Formula & Symmetry & Functional & Result \\
\hline
As4Te3 & R-3m & r2SCAN+rVV10 & reflectance (λ = 450 nm) 79 %; reflectance (λ = 550 nm) 76 %; reflectance (λ = 633 nm) 72 %; reflectance (λ = 650 nm) 72 % \\
Ba2PaNpO6 & Fm-3m & DFT (r2SCAN) & total magnetic moment per atom 0.40 μB/atom \\
Ce2PdGa12 & P4/nbm & DFT (r2SCAN) & maximum spin moment within an atomic sphere 0.99 μB; energy difference E_non-AM − E_AM between the most stable non-altermagnetic and altermagnetic orders -4.4 meV per magnetic atom \\
C17H14ClNO5 & P-1 & r2SCAN+rVV10 shifted to the HSE06 gap & real part of the refractive index at 589 nm with the electric field 60° off the a axis 1.64; real part of the refractive index at 589 nm with the electric field 30° off the a axis 1.71; n at 589 nm along the indicatrix axis 22° from the crystallographic c axis 2.00 \\
caesium hydrogen sulfate & P21/m & DFT (r2SCAN) & electron effective mass m* 0.50 m_0 \\
Mg2FePt9 & P4/mmm & DFT (r2SCAN) & Fe 3d partial density of states at the Fermi level per eV per Fe atom 0.38; Pt 5d partial density of states at the Fermi level per eV per Pt atom 0.83 \\
Ti2RhPt6 & C2/m & DFT (r2SCAN) & absorption cross section per unit volume of a small sphere in water from 400 to 700 nm 8.3 μm²/μm³; absorption cross section per unit volume of a small sphere in water from 700 to 1350 nm 3.0 μm²/μm³ \\
Mg2Ni(SeO3)2Cl2 & C2/m & r2SCAN+U & total magnetic moment per atom 0.00 μB/atom \\
ScGa2 & I41/amd & DFT (r2SCAN) & interband imaginary permittivity ε″ at 3 eV 15; interband imaginary permittivity ε″ at 5 eV 11 \\
Pb2PtCl6 & P21/c & r2SCAN+rVV10 & calculated smallest direct gap including spin–orbit coupling (SOC) 2.16 eV \\
ordered Cd0.2Zn0.8S & P3m1 & r2SCAN + spin-orbit coupling & spin splitting ΔE_VB 0.00 meV; spin-orbit-induced spin splitting in the conduction band 0.00 meV \\
Nd2Bi & I4/mmm & r2SCAN+rVV10 & interband imaginary permittivity ε″ at 0.5 eV 34; interband imaginary permittivity ε″ at 0.75 eV 24; interband imaginary permittivity ε″ at 1 eV 23; interband imaginary permittivity ε″ at 1.25 eV 16; interband imaginary permittivity ε″ at 1.5 eV 15; interband imaginary permittivity ε″ at 2 eV 12 \\
Ca3MgNi & C2/m & DFT (r2SCAN) & average Bader charge of Ca 1.13 e; average Bader charge of Mg -1.78 e; average Bader charge of Ni -1.61 e \\
TiTa2Al & P4/mmm & DFT (r2SCAN) & N(E_F) with SOC 1.02 per eV per atom; binding energy per atom relative to free atoms (SOC included) 6.01 eV per atom \\
V12P7 & P-6 & DFT (r2SCAN) & V 3d partial density of states at the Fermi level per eV per V atom 0.69; P 3p partial density of states at the Fermi level per eV per P atom 0.074 \\
AgPS3 & C2/m & r2SCAN shifted to the HSE06 gap & calculated absorption onset energy minus bandgap 0.33 eV; lowest photon energy with direct absorption coefficient α_dir ≥ 10 μm⁻¹ 3.42 eV; optical absorption coefficient for vertical transitions at a wavelength of 589 nm 0.00 per μm; ideal solar cell efficiency for a 0.5 μm thick absorber with direct absorption only 8.0 % \\